First-principles data

- Cl3K (P-3c1, trigonal): r2SCAN meta-GGA electronic permittivity by r2SCAN 3.26